Calculations on monoclinic ZrAlBO₅ (space group C2/c, monoclinic) with r²SCAN yield a formation enthalpy of -3.18 eV per atom. Calculations on monoclinic cerium orthovanadate (CeVO₄) (space group C2/m, monoclinic) with r²SCAN yield a formation enthalpy of -3.09 eV per atom. With r²SCAN, we obtain for Ti2Si5 (space group P4/mbm) a formation enthalpy of -0.21 eV per atom. With r²SCAN, we obtain for monoclinic NiCuF₈ (space group C2/c, monoclinic) a formation enthalpy of -1.38 eV per atom. With r2SCAN+rVV10, we obtain for monoclinic AsF₆B (space group P2₁, monoclinic) a formation enthalpy of -2.64 eV per atom. With r²SCAN, we obtain for orthorhombic MnLaN₂ (space group Pmmn, orthorhombic) a formation enthalpy of -1.15 eV per atom. With r²SCAN, we obtain for tetragonal Sn₂ZnAgTa₂TiGe (space group P4, tetragonal) a formation enthalpy of -0.14 eV per atom. Calculations on cubic aurous sulfide (Au₂S) (space group Pn3̄m, cubic) (ISPIN = 1) with r2SCAN+rVV10 yield a formation enthalpy of -0.03 eV per atom. With r²SCAN, we obtain for hexagonal manganese monogermanide (MnGe) (space group P6₃/mmc, hexagonal) a formation enthalpy of -0.12 eV per atom. Calculations on orthorhombic PbGaFe₄Y₈Lu₄ (space group Immm, orthorhombic) with r²SCAN yield a formation enthalpy of -0.17 eV per atom. With r2SCAN+rVV10, we obtain for monoclinic TiPtF₇ (space group C2/c, monoclinic) a formation enthalpy of -2.64 eV per atom. With r²SCAN, we obtain for MgMn2Ga (space group I4/mmm) a formation enthalpy of -0.08 eV per atom. With r²SCAN, we obtain for monoclinic Ir₂CaO₅ (space group Pm, monoclinic) a formation enthalpy of -1.47 eV per atom. Calculations on Cs2TlInS4 (space group C2) with HSE06 yield a formation enthalpy of -0.88 eV per atom. Calculations on Ru6Si (space group P21/m) with r²SCAN yield a formation enthalpy of -0.14 eV per atom. With r2SCAN+U, we obtain for Mg2CoWO6 (space group C2/m) a formation enthalpy of -2.27 eV per atom.